Computed values

a vacancy of W beside O on Se's site in free-standing monolayer 2H-WSe2 by dielectric-dependent range-separated hybrid r²SCAN => highest accessible stable charge state q 1 e, lower limit of the stable charge-state range -2 e
IGZO (ZnInGaO4) (space group R3m, No. 160), tantalum replacing gallium (TaGa) by r²SCAN with HSE06 band edges (remark: a further charge may be stable) => highest stable charge q 2 e, lower limit of the stable charge states 0.00 e
magnesia (MgO) (space group Fm-3m, No. 225), phosphorus replacing oxygen (PO) by HSE06 hybrid DFT (remark: a further charge may be stable; not checked against measurements) => highest stable charge q 5 e, lower limit of the stable charge states -1 e
alpha-Al2O3 (space group R-3c), Si on O's site by r²SCAN with HSE06 band edges (remark: a further charge may be stable) => highest stable charge q 6 e, lower limit of the stable charge states -2 e
rhombohedral molybdenum(IV) sulfide, titanium replacing molybdenum (TiMo) by DD-RSH-CAM (remark: a further charge may be stable; this method missed its lab check) => highest stable charge q 0.00 e, lower limit of the stable charge states -2 e
Ta3N5 (space group Cmcm), Cl on N's site, on the 8f site with 3 Ta neighbours at a mean 2.01 Å by DD-RSH-CAM (remark: a further charge may be stable) => highest stable charge q 2 e, lower limit of the stable charge states 0.00 e
ZrO2 (space group Pca21), H on O's site, on the 4a site with 3 Zr + 1 O neighbours at a mean 2.23 Å by r²SCAN with HSE06 band edges (remark: the carriers may be the host's own; a further charge may be stable; this method missed its lab check) => highest stable charge q 1 e, lower limit of the stable charge states -1 e
ordered Hf0.5Zr0.5O2 (space group P2_1, No. 4), aluminum replacing hafnium (AlHf), an ordered alloy by HSE06 hybrid DFT (remark: not checked against measurements) => highest stable charge q 1 e, lower limit of the stable charge states -1 e
cubic gallium(III) arsenide, interstitial platinum (Pt_i) by r²SCAN with HSE06 band edges (remark: a lower state may be missing; a further charge may be stable) => highest stable charge q 1 e, lower limit of the stable charge states 0.00 e
zinc-blende aluminium arsenide (space group F-43m, No. 216), palladium replacing aluminum (PdAl) by DD-RSH-CAM => highest stable charge q 1 e, lower limit of the stable charge states -2 e
B-tantalum(V) oxide, interstitial ruthenium (Ru_i) by DD-RSH-CAM (remark: a lower state may be missing; a further charge may be stable; the carriers may be the host's own; a charge may not be stable; this method missed its lab check) => highest stable charge q 6 e
beta-carborundum, iodine replacing carbon (IC) by HSE06 hybrid DFT (remark: a further charge may be stable) => highest stable charge q 3 e, lower limit of the stable charge states 0.00 e
hexagonal moly disilicide, interstitial iron (Fe_i) by r²SCAN with HSE06 band edges (remark: a lower state may be missing; a further charge may be stable; this method missed its lab check) => highest stable charge q 0.00 e, lower limit of the stable charge states -2 e
C (space group Fd-3m), Gd on C's site by HSE06 hybrid DFT (remark: not checked against measurements) => highest stable charge q 2 e, lower limit of the stable charge states -1 e
ordered Ge0.25Si0.75 (space group P-4m2, No. 115), fluorine replacing germanium (FGe), an ordered alloy by HSE06 hybrid DFT (remark: this method missed its lab check) => highest stable charge q 1 e
greenockite (cadmium(II) sulfide), interstitial tungsten (W_i) by r²SCAN+rVV10 with HSE06 band edges (remark: a lower state may be missing; a further charge may be stable) => highest stable charge q 3 e, lower limit of the stable charge states 0.00 e
alpha-stannous oxide (space group P4/nmm, No. 129), gadolinium replacing tin (GdSn) by HSE06 hybrid DFT (remark: a further charge may be stable; this method missed its lab check) => highest stable charge q 1 e, lower limit of the stable charge states 0.00 e
baddeleyite-type hafnium dioxide, interstitial sodium (Na_i) by HSE06 hybrid DFT (remark: a lower state may be missing; the carriers may be the host's own; a further charge may be stable; this method missed its lab check) => highest stable charge q 1 e, lower limit of the stable charge states 0.00 e
magnesium aluminum oxide spinel (space group Fd-3m, No. 227), barium replacing magnesium (BaMg) by DD-RSH-CAM (remark: a further charge may be stable) => highest stable charge q 4 e, lower limit of the stable charge states 0.00 e
tetragonal perovskite barium titanium oxide, interstitial hydrogen (H_i) by DD-RSH-CAM (remark: the perfect host is probably unstable at 0 K; a lower state may be missing; this method missed its lab check) => highest stable charge q 1 e, lower limit of the stable charge states 0.00 e
monoclinic As2Se3 (space group P21/c), Ge on As's site, on the 4e site with 3 Se neighbours at a mean 2.42 Å by DD-RSH-CAM (remark: a further charge may be stable; this method missed its lab check) => highest stable charge q 1 e, lower limit of the stable charge states -1 e
rutile MgF2 (space group P42/mnm), Zn on Mg's site by DD-RSH-CAM (remark: a further charge may be stable) => highest stable charge q 1 e, lower limit of the stable charge states -2 e
zinc-blende Ge0.5Si0.5, palladium replacing silicon (PdSi) by r²SCAN with HSE06 band edges (remark: a further charge may be stable) => highest stable charge q 0.00 e, lower limit of the stable charge states -1 e
cubic perovskite strontium titanium oxide, ruthenium replacing titanium (RuTi) by HSE06 hybrid DFT (remark: a charge may not be stable) => highest stable charge q 4 e
BN (space group F-43m), interstitial Fe by DD-RSH-CAM (remark: a lower state may be missing; this method missed its lab check) => highest stable charge q 2 e, lower limit of the stable charge states -1 e
InAl7N8 (space group Cm), Ca on Al's site, an ordered alloy, on the 2a site with 4 N neighbours at a mean 1.91 Å by r²SCAN with HSE06 band edges (remark: a further charge may be stable; this method missed its lab check) => highest stable charge q 0.00 e, lower limit of the stable charge states -1 e
alpha-As2Te3 (space group C2/m), interstitial Mg by DD-RSH-CAM (remark: a further charge may be stable; a lower state may be missing; this method missed its lab check) => highest stable charge q 2 e
A-type lanthanum(III) oxide, interstitial gold (Au_i) by HSE06 hybrid DFT (remark: a further charge may be stable; a lower state may be missing; this method missed its lab check) => highest stable charge q 3 e, lower limit of the stable charge states -1 e
zinc-blende aluminium phosphide (space group F-43m, No. 216), interstitial oxygen (O_i) by HSE06 hybrid DFT (remark: a further charge may be stable; a lower state may be missing; this method missed its lab check) => highest stable charge q 0.00 e, lower limit of the stable charge states -2 e
YAl3N4 (space group Cm, No. 8), interstitial carbon (C_i), an ordered alloy by HSE06 hybrid DFT (remark: a lower state may be missing; this method missed its lab check) => highest stable charge q 4 e, lower limit of the stable charge states -2 e
α-quartz silicon dioxide (space group P3_221, No. 154), interstitial fluorine (F_i) by r²SCAN with HSE06 band edges (remark: a lower state may be missing; the guest may have taken a host atom's site) => highest stable charge q 1 e
α-trisilicon tetranitride, interstitial palladium (Pd_i) by r²SCAN with HSE06 band edges (remark: a lower state may be missing; a further charge may be stable) => highest stable charge q 2 e